DFT results

hybrid DFT (HSE06) run on Si on Hf's site near the interface of amorphous HfO2 on amorphous SiO2, 0.3 Å into the amorphous HfO2 from interface 2, at a site bonded to 7 O (remark: one site in one model; a metastable level; the glass itself may hold the carrier; not converged with the cell's size; this method missed its lab check) finished: transition level above valence band of amorphous HfO2 (+1/0) = 0.56 eV, transition level below conduction band of amorphous HfO2 (+1/0) = 4.99 eV, transition level above valence band of amorphous SiO2 (+1/0) = 1.03 eV, transition level below conduction band of amorphous SiO2 (+1/0) = 6.44 eV, transition level above valence band of amorphous HfO2 (0/-1) = 5.32 eV, transition level below conduction band of amorphous HfO2 (0/-1) = 0.23 eV